DFT results

gas-phase dissociative ionization e⁻ + TaCl4(SMe) → TaCl3(SMe)⁺ + Cl + 2 e⁻
functional: PBE0-D3(BJ)//ωB97X-D3(BJ)
remark: not checked against measurements
reaction threshold energy from thermochemistry at 0 K: 10.53 eV